{"formula": "melt-quenched amorphous InGaZnO4 (quench rate 3 K/ps)", "case": "O atom (bonded to 1 In, 1 Ga and 1 Zn; 3.12 Å from the defect) at an O vacancy (charge 0; the missing O was bonded to 3 In; nearest metals In at 1.9 Å, In at 2.0 Å, In at 2.1 Å, Zn at 2.9 Å and Ga at 3.4 Å)", "xc": "LAK on r2SCAN geometries", "remark": "such values missed their lab check; a learned potential made the glass", "C_Q(¹⁷O) [MHz]": 4.39}